First-principles data

SrGe2O5 [C2/c] | hybrid DFT (HSE06) | computed energy gap 4.3 eV
Rb2Hg3Se4 [Ibam] | hybrid DFT (HSE06) | computed energy gap 2.1 eV